DFT results

crystal, space group, system, functional, result, experiment
AgInTe2, Pmn21, -, DFT-r2SCAN, density 5.771 g/cm³; mean distance to the nearest neighbour 2.763 Å; lattice constant a 4.632 Å; lattice constant b 9.177 Å; lattice constant c 6.469 Å; mean distance from Ag to its 4 nearest neighbours 2.790 Å, "AgInTe2 (chalcopyrite, I-42d): density 6.08 g/cm³"
monoclinic Ge1 Sn1 Y2, C2/m, "superlattice, 2/2 stacking", DFT-r2SCAN, density 6.101 g/cm³; mean distance to the nearest neighbour 2.900 Å; lattice constant a 11.10 Å; lattice constant b 4.381 Å; lattice constant c 8.267 Å; β of the conventional cell 90.39 °, -
tetragonal Cd4 S1 Se1 Te2, I4̄, -, DFT-HSE06, density 5.458 g/cm³; mean distance to the nearest neighbour 2.650 Å; lattice constant a 6.289 Å; lattice constant c 12.55 Å; mean distance from Cd to its 4 nearest neighbours 2.726 Å, -
orthorhombic Ag1 As2 Cu1 S2, Pmc2₁, "superlattice, 1/1 stacking", DFT-r2SCAN, density 5.023 g/cm³; mean distance to the nearest neighbour 2.299 Å; lattice constant a 3.836 Å; lattice constant b 5.731 Å; lattice constant c 11.59 Å; mean distance from Cu to its 4 nearest neighbours 2.329 Å, -